Q: What does r2SCAN meta-GGA give for KCuZr2S4 in No. 166?
A: The formation energy from the elements is -1.46 eV atom⁻¹.

Q: What does HSE06 hybrid DFT give for cubic Rb2SnBr6?
A: The calculated energy band gap is 2.22 eV.